First-principles data

According to r2SCAN, Rh on Pb's site in tetragonal PbTiO3 (P4mm) has a Bader charge of the Rh atom (defect charge 0) of 0.89 e and a Bader charge of the Rh atom (defect charge -1) of 0.59 e.
According to RPBE//rev-vdW-DF2, the reaction Rh(EtCp)(CO)2* → Rh(CO)2* + (EtCp)* on Rh(111) precovered with 7.6 CO per nm² (in-plane cell area 1.57 nm²) (remark: any barrier to entering the layer is left out; only an estimate, as no saddle converged) has an energy of the transition state relative to the gas-phase reactant of 1.85 eV.
At the binary-encounter-Bethe (BEB) theory on G0W0 levels//ωB97X-D3(BJ) level, gaseous W(CO)3(N2) (name: tricarbonyl(dinitrogen)tungsten) (remark: not checked against measurements) shows a peak total electron-impact ionization cross section of 19.1 Å² and an electron energy at the peak of the ionization cross section of 81 eV.
According to LAK on r2SCAN geometries, silicon-doped AlP (F-43m) with a dopant concentration of 3.8×10²⁰ atoms/cm³ (1.56% of the phosphorus replaced) (non-SOC calculation, ordered array of charge-neutral dopants, undoped r2SCAN cell parameters, dopant point group -43m) (remark: not checked against measurements; another form is close in energy, and other methods may prefer it; its carriers are neither clearly free nor bound) has a magnetic moment per dopant of 0.99 μB, a magnetic moment on Si of 0.14 μB and a magnetic moment on Si's neighbors of 0.07 μB.